Simulation summary

Compound, Method, Remark, Result
Pm3̄n Nb₃Pt(111)/Fm3̄m NiSi₂(111), r2SCAN+rVV10, -, W_sep 3.96 J/m²; smallest cross-interface atomic separation 2.44 Å; work function difference (Nb₃Pt minus NiSi₂) -0.566 eV
"Fm3̄m Al(110)/I4₁/a SrMoO₄(001), fit 2", r2SCAN+rVV10, this method failed a lab check: work of separation, W_sep 0.926 J/m²
Fm3̄m PbTe(100)/P4̄m2 CdZnTe₂(100) [zincblende (110)], r2SCAN+rVV10, -, W_sep 0.288 J/m²; smallest cross-interface atomic separation 2.95 Å; dipole potential step across the interface -0.456 eV
V₂O₅ homobilayer, r2SCAN+rVV10, -, work of separation W_sep 0.441 J/m²; interfacial shear stiffness 83.3 GPa/nm; z_min(upper-layer nuclei) − z_max(lower-layer nuclei) 0.0959 Å